Computed values

formula	symmetry	case	method	remark	result
crystal of silicon grown at 1100 °C with boron impurities at a density of 10^18.9 cm⁻³	-	-	VASP (PBEsol)	in holes, at the solubility limit	log10 of the doping limit per cm³ 20.08
CuGa	C2/m	-	DFT (r2SCAN)	-	volume 14.2 Å³/atom
tetragonal Ga₁₀ScLu₅O₂₄	I4₁22, no. 98	-	hybrid DFT (HSE06)	-	calculated least direct gap 5.25 eV
trigonal TlCu₂YP₂	P3̄m1, no. 164	face: (0 0 1)	DFT (r2SCAN)	-	mean surface energy of the equilibrium shape 0.46 J/m²; share of the equilibrium shape on its main form of face 59 %; flatness of the equilibrium shape 3.62; elongation of the equilibrium shape 1; formation energy of a 5 nm particle -0.571 eV per atom; share of the equilibrium shape on {0001} 59 %
tetragonal Al₄Ga₂Pt₃	I4/mmm, no. 139	-	DFT (r2SCAN)	-	volume 17.2 Å³/atom
Br|Ge1Si2|H with 24×10¹² electrons per cm²	-	-	our DFT code (LDA, rigid bands)	-	Stark shift of the gap 95 meV; gate voltage 0.971 V; capacitance-equivalent thickness 1.43 nm
rock-salt YS	Fm-3m	-	DFT-PBE	-	magnetic moment 0.00 μB/atom
(221) Cu3Au-type Ir₃Ta surface	-	-	DFT-PBE	-	surface energy 2.97 J/m2
SrCaO2	R-3m	-	r²SCAN+rVV10	-	hole self-trapping energy 0.29 eV; depth of the self-trapped hole's level 1.04 eV
TlYO2Br2	Pmmn	-	r²SCAN+rVV10	-	density 5.74 g/cm³; energy above competing phases 84 meV/atom; cohesive energy 4.48 eV/atom
Cu: the Cu(111) surface with 2 C and 2 O added, and 1 Cu removed, structure d9c92c	-	-	our DFT code (PBEsol)	-	energy from the start 1.33 eV
trigonal AlGa	P3m1, no. 156	-	r²SCAN+rVV10	-	density 4.84 g/cm³; energy above competing phases 89 meV/atom; cohesive energy 3.30 eV/atom; states at Fermi level 0.38 per eV per atom